| formula | space group | case | expt. | method | remark | result |
|---|---|---|---|---|---|---|
| PdGeS3 | C2/m | - | - | r2SCAN+rVV10 | without LO-TO splitting | highest zone-center phonon 429 cm-1 |
| MgP2O6 (magnesium metaphosphate) | P4_32_12 | - | - | r2SCAN+rVV10 | - | magnetic moment 0.00 μB/atom |
| Rb3SnBiH2 | R3m | - | - | HSE | - | computed least direct gap 0.97 eV |
| (NO)(ClF2) | P21/m | - | - | the Bethe-Salpeter equation (on r2SCAN's bands) | - | binding energy of the lowest singlet exciton by the Bethe-Salpeter equation 1.826 eV; height of the first bright exciton above the lowest singlet 185 meV; total oscillator strength of the first bright exciton 2.73 per nm³; best-polarised oscillator strength of the first bright exciton 8.2 per nm³; splitting between the lowest singlet and triplet excitons 262.6 meV |
| Ta3Te4 | P6_3/m | element: Te | - | r2SCAN+rVV10, harmonic | - | lowest optical phonon at Γ (negative if imaginary) by r2SCAN 48 cm⁻¹; highest phonon at Γ without the LO shift by r2SCAN 207 cm⁻¹; lowest phonon among the waves that double the cell (negative if imaginary) by r2SCAN 24 cm⁻¹; most imaginary phonon (negative, or 0 if there is none) by r2SCAN 0 cm⁻¹; top of the phonon spectrum by r2SCAN 207 cm⁻¹; mean phonon frequency by r2SCAN 127 cm⁻¹ |
| hP16-tungsten triboride | - | - | - | r²SCAN | - | magnetic moment 0.00 μB/atom |
| MoSeS (molybdenum sulfoselenide) | P-6m2 | temperature: 300, bands: hse06, carriers: holes, doping: 19 | - | AMSET (r2SCAN's bands fitted to HSE06's, with spin-orbit coupling) | - | rate at which polar phonons scatter holes in the pure crystal at 300 K 1.5 per ps; Seebeck coefficient with 10¹⁹ holes per cm³ at 300 K by AMSET 293 μV/K |
| NbS (niobium(II) sulfide) | P-6m2 | - | - | linear response in PBEsol | - | electron-phonon coupling λ 1.11 |
| Pb2Si3O8 | I-43m | - | - | r²SCAN | - | formation energy -2.33 eV/atom |
| Y2CdS4 thiospinel | - | - | - | GW (G₀W₀@r2SCAN) | - | computed band gap 2.70 eV |
| Ca2HfS4 | Pbam | - | - | HSE | - | computed band gap 2.31 eV |
| Ba(N3)2 (barium diazide) | P2_1/m | - | density = 3.22 g/cm³ | r²SCAN | - | density 3.23 g/cm³; energy above competing phases 61 meV/atom; cohesive energy 4.63 eV/atom |